Relaxed structures from a DFT study of interstitial H near the interface of Al2O3 on Si(001)

They can include metastable forms and reference structures, such as a clean host or a free molecule. Learned potentials proposed many of the starting structures, and made any amorphous part.

A periodic cell (Al54H5O93Si104, charge -1), relaxed in r2SCAN:
256
Lattice="10.8885 0 0 0 10.8885 0 0.0498 0.3116 31.9149" pbc="T T T"
O 1.446 4.248 0.039
O 4.037 7.1 0.099
Si 8.368 2.586 0.542
Si 0.233 5.301 0.523
Si 5.107 5.925 0.522
Si 6.007 10.434 0.489
Si 7.74 8.768 0.629
Si 10.699 0.449 0.67
Si 2.562 3.193 0.684
Si 3.043 8.261 0.704
Si 6.871 1.341 1.836
Si 1.386 6.967 1.799
Si 6.809 6.977 1.828
Si 1.435 1.554 1.949
Si 9.565 4.169 1.871
Si 9.501 9.701 1.87
Si 4.109 4.343 1.971
Si 4.314 9.682 1.992
Si 5.521 2.845 3.145
Si 2.848 0.161 3.226
Si 8.21 5.596 3.156
Si 0.041 8.321 3.166
Si 8.216 0.14 3.339
Si 0.013 2.86 3.315
Si 2.715 5.664 3.301
Si 5.549 8.272 3.363
Si 6.864 4.221 4.538
Si 1.427 9.678 4.545
Si 4.164 1.541 4.593
Si 1.392 4.251 4.635
Si 9.567 6.962 4.555
Si 9.575 1.503 4.676
Si 4.116 6.961 4.665
Si 6.891 9.644 4.697
Si 5.502 5.565 5.944
Si 0.083 0.13 5.959
Si 5.503 0.16 5.981
Si 2.781 2.88 5.962
Si 8.205 2.895 5.973
Si 0.032 5.617 5.966
Si 2.761 8.341 5.974
Si 8.256 8.288 6.008
Si 1.427 1.502 7.329
Si 6.864 1.521 7.345
Si 4.147 4.229 7.32
Si 9.575 4.247 7.335
Si 6.86 6.924 7.332
Si 1.413 6.968 7.333
Si 4.129 9.684 7.338
Si 9.621 9.671 7.336
Si 2.776 0.145 8.703
Si 8.253 0.151 8.684
Si 0.05 2.865 8.685
Si 5.493 2.881 8.691
Si 2.793 5.595 8.676
Si 8.223 5.59 8.709
Si 0.074 8.328 8.703
Si 5.499 8.305 8.686
Si 4.138 1.514 10.038
Si 1.426 4.231 10.03
Si 9.587 6.982 10.043
Si 6.882 9.675 10.031
Si 9.591 1.505 10.088
Si 6.868 4.219 10.06
Si 4.154 6.934 10.069
Si 1.421 9.675 10.083
Si 5.54 0.182 11.367
Si 2.765 2.851 11.396
Si 8.194 2.853 11.444
Si 0.065 5.614 11.365
Si 5.551 5.587 11.437
Si 2.781 8.294 11.42
Si 8.235 8.329 11.421
Si 0.066 0.14 11.466
Si 4.194 4.152 12.721
Si 9.568 4.287 12.706
Si 4.196 9.693 12.674
Si 1.432 1.514 12.821
Si 6.846 1.484 12.849
Si 1.403 6.928 12.783
Si 6.925 6.96 12.814
Si 9.558 9.682 12.834
Si 2.845 5.515 14.013
Si 10.86 2.934 14.069
Si 5.568 8.415 14.062
Si 2.897 11.008 14.091
Si 5.45 2.817 14.225
Si 8.296 5.592 14.199
Si 10.897 8.273 14.166
Si 8.191 0.14 14.254
Si 4.167 6.997 15.242
Si 1.475 4.174 15.373
Si 1.444 9.686 15.363
Si 9.487 1.672 15.537
Si 6.852 4.239 15.499
Si 4.169 1.372 15.671
Si 9.614 6.939 15.688
Si 6.802 9.678 15.654
Si 0.465 0.62 16.408
Si 2.204 2.263 16.576
Si 5.694 5.919 16.625
Si 2.683 8.151 16.607
Si 0.538 5.8 16.748
Si 7.937 2.814 17.046
Si 7.982 8.101 17.03
O 1.596 7.013 17.144
Si 5.758 0.32 17.257
O 6.843 6.916 17.298
O 6.825 1.642 17.488
H 4.9 5.345 17.729
H 0.156 0.311 17.834
O 3.604 8.72 17.795
H 6.853 10.415 18.124
O 2.174 2.36 18.244
O 0.424 5.054 18.204
O 8.525 8.691 18.437
O 8.346 3.417 18.469
O 5.032 0.543 18.812
Al 1.047 3.626 19.234
Al 1.581 0.857 19.282
O 1.492 10.026 19.277
Al 6.965 0.85 19.384
Al 3.721 8.291 19.459
O 8.751 0.61 19.588
O 2.488 4.678 19.583
O 5.433 7.652 19.613
O 0.304 2.058 19.665
O 5.4 4.726 19.817
Al 1.158 6.049 19.751
O 7.911 5.624 19.868
Al 8.613 9.652 19.941
Al 6.252 6.177 20.026
O 2.244 7.48 20.003
Al 7.645 3.778 20.127
O 10.691 7.207 20.108
O 6.608 2.298 20.319
Al 4.361 0.241 20.439
Al 0.842 8.786 20.352
O 6.908 10.225 20.526
O 2.801 1.051 20.56
Al 9.799 1.6 20.615
Al 3.892 4.437 20.561
O 0.28 4.676 20.579
Al 9.112 6.643 20.7
O 4.259 9.419 20.719
O 10.152 9.633 20.803
Al 5.994 8.725 21.006
O 8.067 8.105 21.097
O 9.072 3.147 21.174
O 4.115 3.049 21.619
O 6.094 6.618 21.787
O 5.156 0.761 21.952
O 10.591 0.94 22.038
Al 5.841 2.508 22.039
O 3.392 5.503 22.003
Al 2.801 1.917 22.086
O 6.918 4.063 22.058
Al 10.418 4.425 22.138
O 1.361 9.221 22.114
O 9.078 5.698 22.235
O 1.507 3.117 22.408
Al 10.621 10.046 22.51
Al 4.638 6.473 22.749
O 6.189 9.111 22.777
Al 6.654 10.917 22.827
O 7.348 1.664 22.898
Al 8.2 8.44 22.888
Al 8.305 3.115 22.972
Al 2.16 4.653 22.974
O 0.704 5.604 23.059
Al 7.212 5.579 23.089
O 9.988 8.31 23.184
O 8.336 10.211 23.244
O 3.962 7.965 23.27
O 2.157 0.892 23.354
Al 2.414 8.777 23.407
Al 0.403 1.804 23.517
O 10.049 3.169 23.463
Al 10.893 6.993 23.938
O 5.284 2.752 23.962
O 5.475 5.59 23.994
O 7.656 7.144 23.963
O 10.722 10.836 24.244
O 7.934 4.351 24.315
Al 4.982 9.184 24.277
O 2.981 4.15 24.437
O 5.734 10.832 24.482
O 1.454 7.842 24.572
Al 4.747 4.219 24.703
O 3.19 9.75 24.744
Al 9.106 10.492 24.826
Al 2.149 0.452 25.097
Al 5.085 1.429 25.065
O 1.033 2.059 25.317
O 10.247 6.167 25.359
Al 8.862 5.071 25.585
Al 7.392 7.683 25.639
O 3.455 1.583 25.693
O 5.707 8.297 25.657
O 8.542 9.053 25.706
Al 2.316 3.16 25.846
O 8.554 0.613 26.193
Al 2.005 8.455 26.181
O 1.426 10.232 26.435
O 4.497 4.356 26.485
O 7.72 6.11 26.451
O 5.875 2.023 26.554
O 1.845 4.91 26.581
O 9.864 4.237 26.813
O 3.468 7.447 26.759
Al 0.274 5.762 26.91
Al 3.397 5.715 27.057
Al 7.35 1.38 27.174
O 0.8 7.536 27.178
Al 5.184 8.121 27.421
Al 8.223 9.763 27.364
O 2.744 2.894 27.722
Al 4.728 2.87 27.665
O 7.244 8.304 27.7
Al 0.399 10.878 27.731
Al 9.665 2.991 27.99
O 9.933 9.736 27.964
O 7.956 2.658 28.176
Al 7.613 6.604 28.173
O 7.046 10.9 28.219
O 10.608 1.533 28.333
O 5.651 6.55 28.263
O 4.674 9.432 28.389
O 9.433 6.905 28.537
Al 10.644 8.146 28.479
O 0.506 5.247 28.682
O 4.431 1.361 28.774
Al 1.901 4.209 28.824
O 3.316 5.288 28.84
Al 2.702 1.554 28.941
O 1.794 10.954 28.923
O 5.599 3.781 28.951
Al 5.451 10.762 29.118
O 7.956 5.237 29.296
Al 4.998 5.403 29.409
Al 7.281 3.648 29.527
Al 9.809 5.423 29.616
O 9.898 3.527 29.68
O 1.641 2.714 29.872
O 0.567 8.589 29.887
Al 10.852 2.09 30.169
Al 1.407 9.952 30.364
O 5.706 10.926 30.837
O 0.402 0.443 31.022
O 5.526 5.557 31.027
O 7.532 3.169 31.151
O 10.287 6.023 31.17
H 8.207 8.707 31.157
H 3.421 2.881 31.515
O 2.628 9.627 31.491
O 9.786 1.994 31.875

A periodic cell (Al54H5O93Si104, charge +1), relaxed in r2SCAN:
256
Lattice="10.8885 0 0 0 10.8885 0 0.0498 0.3116 31.9149" pbc="T T T"
O 1.458 4.242 0.033
O 4.038 7.095 0.114
Si 0.241 5.291 0.524
Si 5.109 5.919 0.531
Si 6.006 10.428 0.49
Si 8.372 2.576 0.551
Si 7.739 8.76 0.637
Si 10.699 0.435 0.68
Si 2.568 3.186 0.693
Si 3.042 8.255 0.714
Si 6.868 1.334 1.842
Si 1.385 6.959 1.806
Si 6.809 6.971 1.84
Si 9.572 4.161 1.879
Si 9.496 9.692 1.882
Si 1.435 1.548 1.956
Si 4.109 4.339 1.982
Si 4.314 9.68 2.001
Si 2.845 0.158 3.237
Si 5.52 2.838 3.151
Si 8.212 5.589 3.163
Si 0.038 8.312 3.173
Si 8.21 0.134 3.347
Si 0.016 2.852 3.327
Si 2.713 5.659 3.31
Si 5.547 8.268 3.373
Si 6.863 4.214 4.545
Si 4.163 1.541 4.603
Si 1.394 4.248 4.647
Si 9.565 6.957 4.565
Si 1.421 9.672 4.552
Si 9.572 1.495 4.685
Si 4.111 6.957 4.675
Si 6.887 9.641 4.709
Si 0.074 0.118 5.971
Si 5.497 0.159 5.991
Si 2.785 2.882 5.976
Si 8.201 2.888 5.98
Si 0.03 5.613 5.974
Si 5.499 5.559 5.951
Si 2.754 8.337 5.981
Si 8.253 8.283 6.019
Si 1.421 1.498 7.325
Si 4.152 4.232 7.345
Si 9.57 4.242 7.339
Si 6.854 6.918 7.337
Si 1.407 6.967 7.344
Si 4.12 9.684 7.342
Si 6.861 1.518 7.358
Si 9.613 9.66 7.36
Si 2.763 0.145 8.703
Si 8.237 0.143 8.704
Si 0.045 2.857 8.68
Si 5.504 2.881 8.716
Si 2.788 5.603 8.693
Si 8.22 5.586 8.712
Si 0.065 8.312 8.73
Si 5.492 8.305 8.683
Si 4.132 1.504 10.036
Si 1.413 4.225 10.025
Si 6.865 9.657 10.049
Si 9.588 1.505 10.088
Si 6.885 4.226 10.088
Si 4.148 6.958 10.081
Si 9.573 6.958 10.07
Si 1.406 9.686 10.092
Si 5.511 0.164 11.379
Si 2.76 2.85 11.376
Si 0.049 5.574 11.388
Si 5.557 5.617 11.438
Si 2.772 8.328 11.433
Si 8.218 8.312 11.443
Si 0.032 0.134 11.479
Si 8.224 2.852 11.471
Si 4.181 4.175 12.677
Si 1.377 6.946 12.745
Si 4.174 9.712 12.743
Si 1.419 1.525 12.799
Si 6.852 1.46 12.82
Si 9.595 4.25 12.801
Si 6.914 6.96 12.864
Si 9.523 9.673 12.858
Si 2.861 5.577 13.941
Si 2.796 0.147 14.118
Si 5.501 2.871 14.129
Si 5.537 8.416 14.124
Si 10.909 2.848 14.163
Si 8.285 5.563 14.248
Si 10.878 8.252 14.156
Si 8.142 11.019 14.286
Si 1.469 4.329 15.329
Si 4.153 6.971 15.274
Si 1.417 9.646 15.384
Si 6.857 4.164 15.543
Si 4.19 1.482 15.56
Si 9.512 1.567 15.598
Si 9.569 6.96 15.701
Si 6.763 9.66 15.746
Si 2.655 2.82 16.614
Si 5.662 5.838 16.631
Si 2.675 8.137 16.63
Si 10.834 10.875 16.666
Si 0.485 5.861 16.771
Si 5.613 0.405 17.13
Si 7.972 2.697 17.067
Si 7.914 8.051 17.075
O 1.558 7.042 17.194
O 6.808 6.837 17.304
H 0.786 0.859 17.507
O 6.971 1.365 17.537
H 10.02 9.997 17.519
H 4.833 5.255 17.711
O 3.594 8.735 17.802
O 2.172 2.446 18.1
O 0.391 5.046 18.181
O 8.318 3.338 18.483
O 8.419 8.667 18.47
O 5.179 0.363 18.747
Al 1.594 0.83 19.231
Al 0.979 3.663 19.245
O 1.434 10.018 19.229
Al 7.018 0.877 19.45
Al 3.744 8.256 19.458
O 8.777 0.587 19.602
O 0.341 2.046 19.608
O 2.454 4.659 19.587
O 5.444 7.629 19.584
O 5.357 4.731 19.792
Al 1.148 6.066 19.761
O 7.912 5.604 19.863
Al 6.248 6.153 20.028
O 2.247 7.478 19.995
Al 8.618 9.604 19.974
O 10.681 7.219 20.085
Al 7.664 3.768 20.162
O 6.574 2.313 20.305
O 2.869 1.067 20.449
Al 0.844 8.785 20.355
O 6.894 10.161 20.357
Al 4.414 11.085 20.432
O 0.211 4.706 20.549
Al 9.844 1.582 20.61
Al 3.871 4.44 20.575
Al 9.122 6.613 20.715
O 4.265 9.389 20.713
O 10.16 9.625 20.808
Al 6.016 8.686 21.002
O 8.083 8.095 21.114
O 9.086 3.107 21.159
O 4.113 3.034 21.609
O 6.092 6.637 21.772
O 5.216 0.735 21.916
O 10.652 0.929 22.011
Al 2.76 1.935 22.019
O 6.933 4.061 22.038
O 3.397 5.51 21.994
Al 5.836 2.506 22.064
O 1.382 9.222 22.101
Al 10.463 4.414 22.16
O 9.087 5.668 22.24
O 1.492 3.168 22.313
Al 10.637 10.035 22.515
Al 4.649 6.466 22.754
O 6.21 9.137 22.755
O 7.363 1.667 22.885
Al 8.215 8.44 22.911
Al 6.667 10.929 22.901
Al 8.326 3.112 22.974
Al 2.176 4.657 22.98
O 0.723 5.616 23.05
Al 7.228 5.57 23.105
O 10.005 8.306 23.186
O 8.358 10.22 23.233
O 2.162 0.937 23.32
O 3.98 7.958 23.269
Al 2.433 8.777 23.404
Al 0.402 1.773 23.537
O 10.068 3.147 23.455
O 5.301 2.734 23.954
O 5.49 5.559 23.973
Al 10.909 6.994 23.96
O 7.654 7.141 23.965
O 10.728 10.849 24.227
O 7.95 4.338 24.308
Al 4.985 9.187 24.278
O 2.995 4.11 24.411
O 5.757 10.836 24.503
O 1.47 7.856 24.576
Al 4.753 4.201 24.708
O 3.222 9.801 24.672
Al 9.117 10.5 24.833
Al 2.182 0.458 25.082
Al 5.095 1.431 25.088
O 1.048 2.05 25.306
O 10.25 6.151 25.356
Al 8.867 5.055 25.596
O 5.703 8.288 25.647
O 3.466 1.589 25.7
Al 7.394 7.677 25.658
O 8.541 9.057 25.685
Al 2.316 3.169 25.859
O 8.562 0.625 26.182
Al 1.986 8.428 26.214
O 7.715 6.089 26.445
O 1.449 10.219 26.417
O 4.485 4.345 26.481
O 1.848 4.922 26.523
O 5.888 2.034 26.56
O 9.871 4.218 26.813
O 3.463 7.44 26.76
Al 0.279 5.733 26.916
Al 3.381 5.704 27.064
Al 7.36 1.377 27.182
O 0.79 7.513 27.185
Al 5.179 8.109 27.418
Al 8.229 9.753 27.36
O 2.727 2.899 27.739
Al 4.727 2.866 27.677
O 7.258 8.282 27.667
Al 0.416 10.861 27.729
O 9.943 9.72 27.944
Al 9.677 2.975 28.001
O 7.966 2.646 28.19
Al 7.615 6.582 28.173
O 7.052 10.885 28.208
O 10.622 1.516 28.334
O 5.654 6.544 28.264
O 4.682 9.425 28.381
O 9.437 6.879 28.532
Al 10.637 8.13 28.488
O 0.521 5.216 28.68
O 4.432 1.352 28.765
O 3.314 5.28 28.847
Al 2.703 1.536 28.945
Al 1.91 4.188 28.904
O 1.801 10.932 28.923
O 5.599 3.777 28.956
Al 5.455 10.753 29.118
O 7.961 5.219 29.299
Al 5.001 5.401 29.417
Al 7.28 3.635 29.538
Al 9.815 5.403 29.621
O 9.914 3.509 29.689
O 1.653 2.679 29.908
O 0.564 8.577 29.888
Al 10.853 2.065 30.181
Al 1.406 9.936 30.371
O 5.708 10.92 30.837
O 0.397 0.422 31.031
O 5.527 5.554 31.035
O 7.537 3.161 31.162
O 10.297 6.01 31.17
H 8.21 8.692 31.169
H 3.439 2.874 31.533
O 2.627 9.616 31.499
O 9.789 1.981 31.888

A periodic cell (Al54H5O93Si104, charge +1), relaxed in r2SCAN:
256
Lattice="10.8885 0 0 0 10.8885 0 0.0498 0.3116 31.9149" pbc="T T T"
O 1.467 4.251 0.013
O 4.042 7.088 0.102
Si 8.372 2.575 0.547
Si 0.249 5.295 0.515
Si 5.114 5.917 0.53
Si 6.011 10.427 0.484
Si 7.741 8.758 0.621
Si 10.698 0.429 0.676
Si 2.573 3.189 0.675
Si 3.05 8.251 0.704
Si 6.871 1.33 1.835
Si 1.392 6.957 1.797
Si 6.816 6.969 1.827
Si 1.442 1.546 1.937
Si 9.578 4.16 1.862
Si 9.496 9.685 1.871
Si 4.111 4.334 1.973
Si 4.321 9.674 1.989
Si 5.52 2.831 3.139
Si 8.216 5.584 3.145
Si 2.85 0.152 3.215
Si 0.04 8.306 3.159
Si 8.212 0.126 3.336
Si 0.019 2.848 3.304
Si 2.715 5.653 3.299
Si 5.552 8.262 3.358
Si 6.867 4.208 4.524
Si 9.567 6.948 4.548
Si 1.427 9.667 4.53
Si 4.164 1.529 4.585
Si 1.392 4.238 4.629
Si 9.578 1.491 4.661
Si 4.117 6.95 4.656
Si 6.889 9.632 4.695
Si 0.082 0.116 5.942
Si 5.503 5.55 5.928
Si 5.497 0.148 5.973
Si 2.78 2.866 5.951
Si 8.206 2.88 5.955
Si 0.03 5.602 5.956
Si 2.758 8.329 5.958
Si 8.255 8.272 5.998
Si 1.422 1.485 7.311
Si 6.866 1.509 7.329
Si 4.147 4.216 7.304
Si 9.569 4.231 7.319
Si 6.856 6.907 7.317
Si 1.412 6.955 7.317
Si 4.122 9.67 7.324
Si 9.621 9.658 7.318
Si 2.763 0.124 8.687
Si 8.248 0.131 8.665
Si 0.044 2.848 8.662
Si 5.497 2.872 8.67
Si 2.793 5.582 8.657
Si 8.217 5.572 8.693
Si 0.07 8.314 8.685
Si 5.491 8.288 8.665
Si 4.142 1.492 9.998
Si 1.418 4.217 9.998
Si 9.583 6.967 10.018
Si 6.879 9.648 10.009
Si 9.583 1.489 10.062
Si 6.858 4.213 10.051
Si 4.148 6.924 10.053
Si 1.411 9.652 10.075
Si 5.526 0.149 11.331
Si 2.777 2.837 11.338
Si 0.065 5.606 11.333
Si 0.04 0.118 11.445
Si 8.188 2.837 11.417
Si 5.548 5.593 11.431
Si 2.773 8.271 11.412
Si 8.22 8.293 11.405
Si 1.454 1.488 12.745
Si 4.165 4.16 12.678
Si 9.552 4.29 12.663
Si 4.201 9.663 12.661
Si 6.822 1.463 12.799
Si 1.392 6.905 12.773
Si 6.918 6.951 12.842
Si 9.535 9.644 12.817
Si 0.045 2.968 13.95
Si 2.83 5.491 14.011
Si 2.871 10.969 14.043
Si 5.428 2.812 14.145
Si 5.54 8.4 14.102
Si 8.318 5.572 14.21
Si 10.883 8.247 14.154
Si 8.089 10.956 14.221
Si 9.701 1.448 15.205
Si 4.166 6.943 15.261
Si 1.477 9.615 15.338
Si 1.455 4.16 15.383
Si 6.805 4.207 15.447
Si 4.087 1.443 15.571
Si 9.612 6.935 15.698
Si 6.757 9.652 15.751
Si 0.514 0.511 16.419
H 9.074 2.285 16.449
Si 2.152 2.247 16.604
Si 5.698 5.882 16.645
Si 2.698 8.107 16.617
Si 0.525 5.788 16.767
Si 5.561 0.407 17.123
Si 7.979 8.077 17.054
Si 7.685 2.867 17.157
O 1.593 6.99 17.155
O 6.871 6.861 17.295
O 6.929 1.411 17.506
H 10.839 0.286 17.776
H 4.933 5.281 17.755
O 3.595 8.732 17.793
O 0.42 5.03 18.212
O 2.192 2.342 18.261
O 8.503 8.745 18.419
O 8.146 3.459 18.526
O 5.185 0.375 18.764
Al 1.6 0.869 19.338
Al 1.048 3.639 19.275
O 1.47 10.053 19.256
Al 6.988 0.876 19.482
Al 3.74 8.274 19.455
O 8.75 0.627 19.613
O 2.497 4.677 19.605
O 5.443 7.645 19.569
O 0.305 2.061 19.666
Al 1.157 6.062 19.776
O 5.43 4.711 19.853
O 7.91 5.648 19.908
Al 6.251 6.19 20.036
O 2.245 7.492 19.989
Al 8.63 9.634 19.96
O 10.69 7.221 20.111
Al 7.556 3.822 20.244
O 6.545 2.301 20.354
Al 0.853 8.803 20.358
O 6.89 10.156 20.351
Al 4.414 11.085 20.471
O 2.875 1.05 20.553
Al 9.805 1.615 20.646
Al 3.903 4.439 20.595
O 0.261 4.692 20.586
Al 9.125 6.647 20.744
O 4.271 9.386 20.728
O 10.167 9.651 20.805
Al 6.017 8.688 21.02
O 8.085 8.124 21.118
O 9.041 3.143 21.179
O 4.124 3.045 21.646
O 6.073 6.683 21.778
O 5.216 0.729 21.961
O 10.62 0.947 22.043
O 3.402 5.516 22.008
Al 2.794 1.935 22.092
Al 5.827 2.501 22.115
O 6.908 4.079 22.08
O 1.379 9.235 22.111
Al 10.447 4.441 22.173
O 9.084 5.693 22.264
O 1.508 3.148 22.372
Al 10.636 10.05 22.525
Al 4.639 6.487 22.77
O 6.218 9.151 22.776
O 7.358 1.683 22.927
Al 8.206 8.463 22.923
Al 6.668 10.939 22.947
Al 8.323 3.127 23.001
Al 2.173 4.664 22.992
O 0.72 5.625 23.068
Al 7.224 5.589 23.137
O 9.998 8.318 23.187
O 3.973 7.981 23.284
O 8.36 10.239 23.26
O 2.165 0.92 23.36
Al 2.423 8.798 23.423
Al 0.411 1.801 23.545
O 10.066 3.172 23.464
O 5.287 2.738 23.985
O 5.486 5.576 23.984
Al 10.902 7.007 23.969
O 7.651 7.16 23.98
O 10.742 10.847 24.247
O 7.945 4.353 24.331
Al 4.977 9.193 24.305
O 2.995 4.126 24.427
O 5.744 10.841 24.537
O 1.46 7.869 24.585
Al 4.75 4.217 24.726
O 3.21 9.792 24.725
Al 9.132 10.51 24.855
Al 2.158 0.465 25.117
Al 5.078 1.435 25.12
O 1.038 2.071 25.321
O 10.243 6.169 25.37
Al 8.867 5.07 25.616
O 3.45 1.597 25.731
Al 7.395 7.692 25.676
O 5.703 8.292 25.663
O 8.544 9.069 25.704
Al 2.306 3.187 25.875
O 8.567 0.64 26.195
Al 1.991 8.447 26.218
O 1.432 10.231 26.44
O 4.481 4.359 26.498
O 1.842 4.94 26.524
O 7.71 6.1 26.459
O 5.883 2.044 26.578
O 9.872 4.231 26.826
O 3.462 7.448 26.772
Al 0.279 5.75 26.927
Al 3.37 5.714 27.079
Al 7.36 1.39 27.191
O 0.794 7.528 27.193
Al 5.173 8.115 27.43
Al 8.226 9.762 27.378
Al 4.718 2.878 27.69
O 7.257 8.293 27.683
O 2.717 2.919 27.758
Al 0.405 10.867 27.751
Al 9.676 2.986 28.01
O 9.935 9.728 27.968
O 7.965 2.66 28.195
Al 7.612 6.592 28.187
O 7.048 10.897 28.215
O 10.615 1.523 28.348
O 5.653 6.556 28.279
O 4.675 9.438 28.383
O 9.439 6.884 28.532
Al 10.638 8.136 28.496
O 0.524 5.228 28.69
O 4.424 1.363 28.774
Al 1.906 4.199 28.937
O 3.31 5.292 28.863
O 1.799 10.94 28.932
Al 2.695 1.546 28.954
O 5.596 3.787 28.963
Al 5.449 10.765 29.119
O 7.96 5.23 29.309
Al 4.998 5.409 29.425
Al 7.275 3.646 29.543
Al 9.814 5.411 29.625
O 9.914 3.52 29.698
O 1.645 2.681 29.924
O 0.569 8.576 29.896
Al 10.845 2.068 30.19
Al 1.41 9.938 30.374
O 5.707 10.928 30.835
O 0.393 0.417 31.03
O 5.539 5.547 31.038
O 7.534 3.157 31.161
O 10.298 6.025 31.169
H 8.211 8.691 31.152
H 3.452 2.885 31.517
O 2.637 9.618 31.495
O 9.786 1.976 31.883
